According to DFT (PBEsol), a (100) surface slab of LaCoSi (roughly 8 angstroms thick, using the ordered phase's crystallographic axes, outermost silicon atoms replaced by gallium) has a work function of 3.2 eV. At the PBE+D3(BJ) level, P2SeS2 (Cm) shows a theoretical density of 3.509 g/cc, an average nearest-neighbor distance ⟨d_NN⟩ of 2.261 Å, a length of lattice vector a of 12.68 Å, a b-axis lattice constant of 3.440 Å, a lattice constant c of 8.907 Å and a conventional unit-cell parameter β of 92.13 °. According to DFT (PBEsol), a sheet of PtSe2 has a VBM depth below vacuum of 5.7 eV. According to DFT-LDA, a neutral Ti vacancy (site 3 of 3) in ZrTi2N3 (P2/m) (24-atom cell, from the pure elements) (remark: doubtful: it includes the strain energy of another functional's geometry) has an energy of formation of 5.0 eV. According to WC, D03 triiron silicide (110) (5.9 Å thick) has a net magnetization of 1.6 Bohr magnetons per atom. At the DFT-LDA level, a neutral missing Pd atom (VPd) in C15 Laves phase BaPd₂ (calculated in a cell of 24 atoms) shows a near-Fermi-level density of states (DOS, window half-width ≈ 0.4 eV) of 0.293 states/eV per atom. At the r2SCAN meta-GGA level, Sr3HfNb2O9 (Cmmm) shows a near-Fermi-level density of states (DOS, window half-width ≈ 0.4 eV) of 0.192 states/eV per atom. According to r2SCAN meta-GGA, Pb substituting for Li (next to 4 Bi and 4 Li) in cubic Li3Bi (Fm-3m) (1 in 24) (remark: doubtful) has a cell spin magnetic moment of 0.333 Bohr magnetons and a largest atomic spin magnetic moment of 0.019 Bohr magnetons. According to r2SCAN meta-GGA, tetragonal LaGeSn (100) (I4̄m2, No. 119) (8.7 Å thick) has a work function of 3.1 eV. At the HSE03 level, a sheet of PbTiCl6 (R3) (1 layer) (remark: doubtful) shows a VBM depth below vacuum of 8.2 eV. At the r2SCAN meta-GGA level, Nb2TiMoS8 (Pm) (remark: doubtful: the cell and its end members may not have kept one structure) shows an energy of mixing ΔE_mix (reference states: NbTiS₄ and NbMoS₄, both in space group Pmn21) of 12.31 meV per atom. At the DFT (PBE) level, a Lu substitutional on Hf (LuHf) in tetragonal hafnium oxide (HfO₂) (P4₂/nmc, No. 137) (1 out of 8) (remark: doubtful) shows a lattice constant c of 5.210 Å, a mean dopant–neighbour distance over the 4 closest atoms of 2.249 Å and a lattice volume change on a per-atom basis of 1.660 %.